Sn4S3SeTe4 (Cm) was studied in HSE06, where its electronic density of states near the Fermi level (within about 0.4 eV) equals 0.222 states/eV per atom.
Within r²SCAN, neutral I_{i} in KGeO6I (P312) (54-atom cell) (remark: doubtful: the moment doesn't fit the electron count, so bands are partly filled on this k-mesh) is found to have a net magnetic moment of the simulation cell (spin only) of 0.852 μ_B and a largest atomic spin magnetic moment of 0.059 μ_B.
Within SOGGA, Ta_{Sc} in Os7Sc4Ge6 (Im-3m) (1 in 8) is found to have an electronic density of states near the Fermi level (within about 0.4 eV) of 0.637 states/eV per atom.
Within HSE12, Mo6Ta(11-20) surface (R-3) (17.6 Å film) is found to have an electronic density of states near the Fermi level (within about 0.2 eV) of 0.447 states/eV per atom.
Cd substituting for Al (site 1 of 2) in Ba2AlTaO6 (R-3m) (1 in 4) was studied in HSE06, where its computed largest E_g near the Fermi energy equals 4.273 eV, its computed highest occupied to lowest unoccupied eigenvalue gap equals 0.000 eV, its net magnetic moment of the simulation cell (spin only) equals 1 μ_B and its largest atomic spin magnetic moment equals 0.283 μ_B.
Within PBEsol, SnIn2Rh2(10-10) surface (P-3m1) (3.8 Å film) is found to have a workfunction of 4.31 eV.
Co_{Fe} in CuAl2-type FeGe2 (1 in 8) was studied in PBEsol+DMFT, where its highest long-lived on-site d-electron moment in the paramagnetic (PM) phase equals 1.007 μ_B and its instantaneous d-shell moment (maximum over sites) equals 1.921 μ_B.
Within r²SCAN, Pb2Na3Cl8 (P-1) is found to have a crystal density of 3.444 g/cm³, a mean nearest-neighbour distance of 2.745 Å, a length of lattice vector a of 7.708 Å, a unit-cell parameter b of 7.987 Å, a unit cell dimension c of 8.031 Å and an average distance from Na to its 6 nearest neighbors of 2.836 Å.
Within r²SCAN, AlIn4P3As2 (Imm2) is found to have an E_form of -0.43 eV atom⁻¹.
GaNi3Mn(001) surface (C2/c) (8.2 Å film) was studied in PBEsol+DMFT, where its highest long-lived on-site d-electron moment in the paramagnetic (PM) phase equals 3.712 μ_B and its instantaneous d-shell moment (maximum over sites) equals 3.833 μ_B.
Within r²SCAN, neutral F_{i} in spinel MnO2 (24-atom cell) (remark: not the ground state) is found to have a net magnetic moment of the simulation cell (spin only) of 25 μ_B and a largest atomic spin magnetic moment of 2.729 μ_B.
CoUP2 (P4/nmm) was studied in optB86b-vdW, where its electronic density of states near the Fermi level (within about 0.2 eV) equals 1.587 states/eV per atom, its spin polarization around the Fermi energy equals 39.65 % and its largest atomic spin magnetic moment equals 1.023 μ_B.
Fe substituting for In in AgInTe2 (I-42d) (1 in 10) was studied in vdW-DF, where its net magnetic moment of the simulation cell (spin only) equals 4.99 μ_B and its largest atomic spin magnetic moment equals 3.530 μ_B.
Within r²SCAN+D4, Ga_{Cd} (site 3 of 3) in InCd6CuO8 (P-42m) (1 in 12) is found to have a ΔE_sub of -2.11 eV.
SnPb3Se4(010) surface (C2/m) (10.7 Å film) was studied in HSE06, where its computed band gap equals 0.24 eV.
A neutral Ca vacancy in Sr2CaAg2 (P4/mbm) (30-atom cell, from the pure elements) was studied in BEEF-vdW (remark: doubtful: it includes the strain energy of another functional's geometry), where its formation energy E_f equals 0.79 eV.
Within PBEsol, neutral V_{B} in Co6Zr2B (Fm-3m) (36-atom cell, from the pure elements) is found to have a formation energy E_f of 2.56 eV.
The (0001) surface of Sc2Hf2Zr (R-3m) (13.0 Å film) was studied in r²SCAN, where its electronic density of states near the Fermi level (within about 0.2 eV) equals 2.007 states/eV per atom.
Within r²SCAN, CuNi2(001) surface (C2/c) (10.1 Å film) is found to have a workfunction of 4.89 eV.
Ag8Y (I4/mmm) was studied in HISS, where its computed band gap equals 0.00 eV.
ordered W0.75Mo0.25 (P4/nmm) was studied in BEEF-vdW, where its electronic density of states near the Fermi level (within about 0.2 eV) equals 0.494 states/eV per atom.
Within LAK, CoTiSi (P-62m) (remark: doubtful: the average over energy may be far from the value at the Fermi level itself, and can even change the other way) is found to have an electronic density of states near the Fermi level (within about 0.4 eV) of 0.597 states/eV per atom.
Within HSEsol, neutral Zr_{Sn} (site 3 of 5) in Sn5Ni5Zr4Sc (R3m) (45-atom cell) (remark: doubtful: the average over energy may be far from the value at the Fermi level itself, and can even change the other way) is found to have an electronic density of states near the Fermi level (within about 0.4 eV) of 0.277 states/eV per atom.
Within r²SCAN+D3(BJ)-ATM, a neutral Cs vacancy in CsKCdSn (Amm2) (32-atom cell) (remark: doubtful: the moment doesn't fit the electron count, so bands are partly filled on this k-mesh) is found to have a net magnetic moment of the simulation cell (spin only) of 0.751 μ_B and a largest atomic spin magnetic moment of 0.193 μ_B.